Simulation summary

Ba₃NbAs₃O (space group Pnma), evaluated at temperature T = 600 K by r2SCAN+rVV10 -> phonon frequency at 50% of cumulative κ_lat (grain size 100 nm) 40 1/cm, phonon frequency at 90% of cumulative κ_lat (grain size 100 nm) 82 1/cm
Cs₂U₂O₇ (space group C2/m) by r2SCAN + spin-orbit coupling (remark: The undoped crystal's own electrons and holes change the coefficient by 10 μV/K or more up to 10¹⁸ per cm³ at 900 K, and the second set's often at heavier doping and lower temperature too. Those values hang on the gap, and on giving electrons and holes the same relaxation time. r2SCAN usually makes a gap too narrow. HSE06 gives these bands a gap of 2.96 eV) -> intrinsic thermopower at 900 K with a scattering rate proportional to the density of states 228 μV/K
BiTiSbO6 (space group P312) by r²SCAN -> powder SHG coefficient 2.02 pm/V, maximum SHG coefficient d for parallel pump and harmonic polarizations 2.93 pm/V, Miller's ratio 0.024 pm/V
SmZnPO (space group R-3m), at 300 K by r²SCAN -> phonon frequency at 50% of cumulative κ_lat (grain size 100 nm) 79 1/cm, phonon frequency at 90% of cumulative κ_lat (grain size 100 nm) 141 1/cm